Simulation summary

Q: What does harmonic transition-state theory on RPBE//rev-vdW-DF2 give for NH₃* → NH₂* + H* on Rh(111) precovered with 1.3 hfac nm⁻² (1.57 nm² cell, hfac: hexafluoroacetylacetonate) (remark: any barrier to entering the layer is left out)?
A: The log10 of the reactive uptake coefficient at 300 °C, excluding site blocking by the layer is -9.2.

Task: estimate the harmonic transition-state theory on rev-vdW-DF2 result for the reaction Si3H8* → SiH3SiHSiH3* + H* on Si-terminated tetragonal WSi2(112) precovered with 8.0 Cl per nm² (1.24 nm² cell) (remark: this method missed its lab check on clean surfaces' barriers; the layer has a lower arrangement that the search missed; the surface itself rearranges; counts from the reactant's rearranged layer; the top may be too high, as its layer is in a higher form than the reactant's; may include a further rebuilding of the surface).
Answer: log10 of the reactive uptake coefficient at 300 °C, excluding site blocking by the layer -15.0

Q: What does harmonic transition-state theory on RPBE//rev-vdW-DF2 give for the bond-breaking step CH₃CH(CH₃)OH* → CH₃CH(CH₂)OH* + hydrogen adatom on ruthenium (0001) with a preadsorbed CH₂CHCHCH₂ density of 2.0 nm⁻² (1.02 nm² cell) (remark: any barrier to entering the layer is left out; may be too fast, as any rise to the separated fragments isn't counted)?
A: The log10 of the reactive uptake coefficient at 300 °C, excluding site blocking by the layer is -15.2.

Task: estimate the harmonic transition-state theory on rev-vdW-DF2 result for the reaction MoH2Cp2* → MoH2(Cp)* + (Cp)* on Si-terminated tetragonal MoSi2(112) precovered with 19.4 Mo per nm² (1.65 nm² cell) (remark: this method missed its lab check on clean surfaces' barriers; the surface itself rearranges; may be too fast, as any rise to the separated fragments isn't counted; DFT didn't follow the whole path).
Answer: log10 of the fraction of gas-phase collisions with the surface that lead to reaction at 300 °C 0.0

Q: What does harmonic transition-state theory on rev-vdW-DF2 give for the bond-breaking step N₂O* → N₂* + oxygen adatom on molybdenum (110) with a preadsorbed CO density of 10.7 nm⁻² (1.12 nm² cell) (remark: this method missed its lab check on clean surfaces' barriers; the layer rearranges into a higher form than its reference, and a lower one may exist; any barrier to entering the layer is left out)?
A: The log10 of the reactive uptake coefficient at 300 °C, excluding site blocking by the layer is 0.0.

Task: estimate the harmonic transition-state theory on rev-vdW-DF2 result for the reaction N2H4* → 2 NH2* on Ir(111) precovered with 1.9 hfac per nm² (1.61 nm² cell, hfac: hexafluoroacetylacetonate) (remark: this method missed its lab check on clean surfaces' barriers; the barrier may be too low, as DFT didn't follow the whole path; any barrier to entering the layer is left out).
Answer: log10 of the reactive uptake coefficient at 300 °C, excluding site blocking by the layer 0.0

Task: estimate the harmonic transition-state theory on r²SCAN+rVV10//rev-vdW-DF2 result for the reaction Si2H6* → 2 SiH3* on Ni/Si-terminated NiSi(111) precovered with 2.6 PF3 per nm² (1.16 nm² cell) (remark: the same calculation in rev-vdW-DF2 missed its lab check on clean surfaces' barriers; the surface itself rearranges; the layer rearranges into a higher form than its reference, and a lower one may exist; any barrier to entering the layer is left out).
Answer: log10 of the reactive uptake coefficient at 300 °C, excluding site blocking by the layer -6.1

Task: estimate the harmonic transition-state theory on r²SCAN+rVV10//rev-vdW-DF2 result for the reaction Al(iPr-amd)(CH3)2* → Al(iPr-amd)(CH3)* + CH3* on Al-terminated θ-CuAl2(001) (iPr-amd: N,N'-diisopropylacetamidinate) (remark: the same calculation in rev-vdW-DF2 missed its lab check on barriers; the barrier may be too low, as DFT didn't follow the whole path).
Answer: log10 of the fraction of gas-phase collisions with the surface that lead to reaction at 300 °C -1.9

Q: What does harmonic transition-state theory on RPBE//rev-vdW-DF2 give for the decomposition of SiH₃N(CH₃)₂* to N(CH₃)₂* + SiH₃* on CH₂CHCH₂-covered Co/Si-terminated CoSi(100) at 3.4 CH₂CHCH₂/nm² (1.17 nm² cell) (remark: the layer rearranges into a higher form than its reference, and a lower one may exist; only an estimate, as no saddle converged; may be too fast, as any rise to the separated fragments isn't counted)?
A: The log10 of the reactive uptake coefficient at 300 °C, excluding site blocking by the layer is -31.6.

Task: estimate the harmonic transition-state theory on optB88-vdW//rev-vdW-DF2 result for the reaction Al(CH3)2Cl* → Al(CH3)Cl* + CH3* on Al-terminated γ-TiAl(110) precovered with 7.3 Br per nm² (1.37 nm² cell) (remark: the same calculation in rev-vdW-DF2 missed its lab check on clean surfaces' barriers; the layer has a lower arrangement that the search missed; the barrier may be too high, as the path starts above the reactants' lowest state; the surface itself rearranges; may include a further rebuilding of the surface; any barrier to entering the layer is left out; may be too fast, as any rise to the separated fragments isn't counted).
Answer: log10 of the reactive uptake coefficient at 300 °C, excluding site blocking by the layer -3.7

Task: estimate the harmonic transition-state theory on r²SCAN+rVV10//rev-vdW-DF2 result for the dissociation of adsorbed SiH₂I₂ into adsorbed SiH₂I and I on the Si-terminated C54-TiSi₂(111) surface precovered with 3.7 N(CH₃)₂/nm² (1.36 nm² cell) (remark: the same calculation in rev-vdW-DF2 missed its lab check on clean surfaces' barriers; the layer rearranges into a higher form than its reference, and a lower one may exist; any barrier to entering the layer is left out).
Answer: log10 of the reactive uptake coefficient at 300 °C, excluding site blocking by the layer -7.1

Task: estimate the harmonic transition-state theory on r²SCAN+rVV10//rev-vdW-DF2 result for the reaction SiH3Cl* → SiH2Cl* + H* on Si-terminated PtSi(011) (axes b < a < c) precovered with 3.8 CH3 per nm² (1.58 nm² cell) (remark: the same calculation in rev-vdW-DF2 missed its lab check on clean surfaces' barriers; any barrier to entering the layer is left out).
Answer: log10 of the reactive uptake coefficient at 300 °C, excluding site blocking by the layer -1.5

Task: estimate the harmonic transition-state theory on rev-vdW-DF2 result for AlH(CH₃)₂* → AlH(CH₃)* + CH₃* on Al/Sc-terminated Al₃Sc(111) with 10.3 Sc/nm² preadsorbed (1.16 nm² cell) (remark: this method missed its lab check on clean surfaces' barriers; the program warned about an electronic state; further bonds break past the saddle).
Answer: log10 of the fraction of gas-phase collisions with the surface that lead to reaction at 300 °C 0.0

Task: estimate the harmonic transition-state theory on optB88-vdW//rev-vdW-DF2 result for Si₃H₈* → SiH₃SiH₂* + SiH₃* on I-precovered, Si-terminated NbSi₂(101̄2) (5.2 I/nm²) (1.53 nm² cell) (remark: the same calculation in rev-vdW-DF2 missed its lab check on clean surfaces' barriers; DFT didn't follow the whole path).
Answer: log10 of the reactive uptake coefficient at 300 °C, excluding site blocking by the layer -8.5

Q: What does harmonic transition-state theory on r²SCAN+rVV10//rev-vdW-DF2 give for the surface reaction SiH₃CH₃* → SiH₂CH₃* + H* over MnP-structured RhSi(011), Si-terminated, axes b < a < c, with a preadsorbed F density of 10.1 per nm² (1.58 nm² cell) (remark: the same calculation in rev-vdW-DF2 missed its lab check on clean surfaces' barriers; the layer has a lower arrangement that the search missed; the surface itself rearranges; counts from the reactant's rearranged layer; may include a further rebuilding of the surface; the barrier may be too low, as DFT didn't follow the whole path; any barrier to entering the layer is left out)?
A: The log10 of the reactive uptake coefficient at 300 °C, excluding site blocking by the layer is 0.0.

Task: estimate the harmonic transition-state theory on RPBE//rev-vdW-DF2 result for the reaction Ni(CH2CHCH2)(Cp)* → Ni(cyclo[CCHCHCHCH])(CH2CHCH2)* + H* on Ni-terminated δ-Ni2Si(100) (axes b < a < c) precovered with 3.8 Cl per nm² (1.05 nm² cell) (remark: the layer rearranges into a higher form than its reference, and a lower one may exist; may be too fast, as any rise to the separated fragments isn't counted).
Answer: log10 of the reactive uptake coefficient at 300 °C, excluding site blocking by the layer -20.1

Q: What does harmonic transition-state theory on RPBE//rev-vdW-DF2 give for the reaction Ru(acac)3* → Ru(acac)2* + acac* on Al-terminated RuAl(100) precovered with 2.5 CH3 per nm² (1.61 nm² cell, acac: acetylacetonate) (remark: any barrier to entering the layer is left out; DFT didn't follow the whole path; may be too fast, as any rise to the separated fragments isn't counted)?
A: The log10 of the reactive uptake coefficient at 300 °C, excluding site blocking by the layer is -6.0.

Q: What does harmonic transition-state theory on r²SCAN+rVV10//rev-vdW-DF2 give for Co(CH₂CHCH₂)(CO)₃* → Co(CH₂CHCH₂)(CO)₂* + CO* on Cl-precovered, Si-terminated CoSi₂(111) (8.1 Cl/nm²) (1.49 nm² cell) (remark: the same calculation in rev-vdW-DF2 missed its lab check on clean surfaces' barriers; the layer rearranges into a higher form than its reference, and a lower one may exist; the barrier may be far too high, as the top wasn't joined to the reactant; any barrier to entering the layer is left out; no saddle, as the path falls straight to the products; may be too fast, as any rise to the separated fragments isn't counted)?
A: The log10 of the reactive uptake coefficient at 300 °C, excluding site blocking by the layer is -6.4.

Q: What does harmonic transition-state theory on rev-vdW-DF2 give for the reaction Ni(tmeda)Cl2* → Ni(CH3N(CH2)CH2CH2N(CH3)CH3)Cl2* + H* on Al/Ni-terminated NiAl(110) precovered with 11.0 H per nm² (1.64 nm² cell, tmeda: tetramethylethylenediamine) (remark: this method missed its lab check on clean surfaces' barriers; any barrier to entering the layer is left out; may be too fast, as any rise to the separated fragments isn't counted)?
A: The log10 of the reactive uptake coefficient at 300 °C, excluding site blocking by the layer is -2.6.

Q: What does harmonic transition-state theory on r²SCAN+rVV10//rev-vdW-DF2 give for AlCl₃* → AlCl₂* + Cl* on Al-terminated Al₃Ta(110) with 8.6 Cl nm⁻² preadsorbed (1.4 nm² cell) (remark: the same calculation in rev-vdW-DF2 missed its lab check on clean surfaces' barriers; the layer has a lower arrangement that the search missed; the barrier may be far too high, as the path may not begin at the reactant's lowest pose; the surface itself rearranges; may include a further rebuilding of the surface; no saddle, and the path may rise further; may be too fast, as any rise to the separated fragments isn't counted)?
A: The log10 of the reactive uptake coefficient at 300 °C, excluding site blocking by the layer is -14.5.

Q: What does harmonic transition-state theory on optB88-vdW//rev-vdW-DF2 give for SiH₃Cl* → SiH₃* + Cl* over Si-terminated TaSi₂(101̄2) in the presence of 7.9 CH₃O per nm² (1.53 nm² cell) (remark: the same calculation in rev-vdW-DF2 missed its lab check on clean surfaces' barriers; the layer has a lower arrangement that the search missed; the surface itself rearranges; the search may have missed a lower arrangement of the layer; may include a further rebuilding of the surface; any barrier to entering the layer is left out; no saddle, and the path may rise further)?
A: The log10 of the reactive uptake coefficient at 300 °C, excluding site blocking by the layer is -5.1.